PBEsol predicts that TiVO₄ (I4₁md) has a DOS near EF (about ±0.4 eV) of 0.338 states/eV per atom, a spin polarization around the Fermi energy of 79.45 % and a largest on-site spin moment of 0.943 μB.
revPBE predicts that L12 Pt₃Mn (spins ferromagnetic) has a DOS near EF (about ±0.4 eV) of 0.805 states/eV per atom, a spin polarization around the Fermi energy of 27.71 % and a largest on-site spin moment of 3.864 μB. Experiment gives Pt3Mn (Cu3Au type, Pm-3m) an ordered moment of 3.6 μB (for Mn, 77 K, atomically ordered).